Computed values

Within PBE, tetragonal Ga2In3P5 [I-4m2] is found to have a C13 of 49.00 GPa, a C33 of 101.1 GPa, a C44 of 47.67 GPa, a Poisson's ratio (Hill) of 0.262, a Vickers hardness H_V from an empirical formula of 5.615 GPa and a polycrystalline P-wave velocity of 5.112 km/s.